When a Ga atom (bonded to 4 O; 3.67 Å from the defect) at an O vacancy (charge 0; the missing O was bonded to 1 In, 1 Ga and 1 Zn; nearest metals Ga at 1.7 Å, Zn at 1.8 Å, Zn at 2.6 Å, In at 2.9 Å and Ga at 3.7 Å) in amorphous In-Ga-Zn oxide (In:Ga:Zn = 2:1:2) is calculated with HSE06 on r²SCAN geometries (remark: such values missed their lab check; a learned potential made the glass), the gallium-71 quadrupolar coupling C_Q is 18.4 MHz.

When Al on Hf's site next to interstitial Li in monoclinic HfO2 (P21/c) (charge 0) is calculated with DFT-r2SCAN, the avg. Bader charge (2 O sites, 1.6 Å from defect center) is -1.44 e, the O Bader charge (one atom, 1.8 Å from the defect center) is -1.42 e, the average Bader charge of 2 O atoms 2.7 Å from the defect center (lower-valued of 2 types at that distance) is -1.42 e, the Bader charge of one O atom 2.7 Å from the defect center (higher value of the 2 types at that distance) is -1.30 e, the Bader charge on a single O atom at 2.8 Å from the defect centre, the lower of 2 distinct values there is -1.45 e and the Bader charge of one O atom 2.8 Å from the defect center (higher value of the 2 types at that distance) is -1.34 e.

When the reaction Ge-O-H* + ZnEt2 → Ge-O-ZnEt* + C2H6 (next cycle's ligand exchange; following O-H* + GeCl4 → O-GeCl3* + HCl and then O-GeCl3* + H2O → O-GeCl2(OH)* + HCl and then O-GeCl2(OH)* + H2O → O-GeCl(OH)2* + HCl and then O-GeCl(OH)2* + H2O → O-Ge(OH)3* + HCl; the grafted Ge is bonded to one O of the surface) on α-cristobalite SiO2(101) with a single-silanol surface concentration of 4.9 × 10¹⁴ cm⁻² (lateral cell size 1.63 nm²) is calculated with r²SCAN+rVV10 (remark: charges from the smooth valence density), the transition-state Bader charge of the reacting zinc atom is 1.01 e and the transition-state Bader charge of the reacting carbon atom is -0.31 e.

When nickel diffusion by exchange with a vacancy in purple plague (#225) (substituting for Al, as a complex with a vacant Al site) is calculated with DFT-r2SCAN (remark: not checked against measurements), the binding energy of the solute–vacancy pair (positive values mean binding) is 0.35 eV.

We ran HISS on an interstitial O2 molecule in a-GaZnO with Ga:Zn = 2:1 (remark: a learned potential made the glass; not checked against measurements, and a related check on crystals missed) and found that its site-to-site σ of the effective U beside voids is 0.61 eV.

When the gas-phase dissociative electron attachment e⁻ + Ir(dmae) → Ir⁻ + dmae (dmae: 2-dimethylaminoethoxo) is calculated with CCSD(T)//ωB97X-D3(BJ) (remark: not checked against measurements), the Eth (thermochemical, 0 K) is 2.00 eV.

When atomic N adsorbed on Rh(111) precovered with 3.0 CH2CHCH2 per nm² (1.01 nm² cell) is calculated with rev-vdW-DF2 (remark: this method missed its lab check on clean surfaces), the formation energy relative to NH3(g) and H2(g) is 0.39 eV and the adsorption energy penalty vs. the clean surface (positive = weaker binding) is 0.04 eV.

When an Co atom inserted into amorphous Zn2SiO4 (averaged over the lowest-energy site in each cell) is calculated with r²SCAN+rVV10 on r²SCAN geometries (remark: not checked against measurements; a learned potential made the glass; charge or spin leaves the guest in some cells; inside a band), the acceptor ionization energy (0/-) is 3.22 eV.

When gaseous AlMe3(SMe2) (name: (dimethyl sulfide)trimethylaluminium) is calculated with binary-encounter-Bethe (BEB) theory on G0W0 levels//ωB97X-D3(BJ) (remark: this method missed its lab check), the peak electron-impact TICS is 23.8 Å².

When gaseous Fe(C11H16BO2)(C5H5) (C11H16BO2 has SMILES CC1(C)OB([c-]2cccc2)OC1(C)C) (from the crystal with space group P21/c, 4 formula units per primitive cell) is calculated with rev-vdW-DF2, the dipole moment is 1.64 D and the mean Fe–C bond distance is 2.035 Å.

We ran r²SCAN+rVV10 on a gain peak (mostly the symmetric Si-H stretch of SiH2 bonded to two Ge) in the infrared difference spectrum (after less before, reacting groups only, field normal to the surface, 20 cm-1 line width) of the step SiH2(g) → SiH2* (at the two atoms of one dimer (bare Ge and bare Ge)) on pristine Si(001)(2×1) (A_cell = 2.4 nm²) (remark: not checked against measurements; the product may have lower forms) and found that its increase in infrared intensity per cell (equivalent single line of the same height) is 34 km/mol.

When carbon at the boron position (C_B) in hexagonal boron nitride (total magnetic moment 0 μB for q = +1 and 1 μB for q = 0) is calculated with HISS (remark: such values missed their lab check), the vertical photoluminescence energy for electron capture at charge +1 is 1.71 eV, the vertical excitation energy from the defect level to the CBM, initial charge state 0 is 2.96 eV, the photon energy of vertical emission on hole capture at charge 0, if radiative is 3.30 eV and the optical ionization energy (vertical) for hole detrapping from charge +1 is 4.55 eV.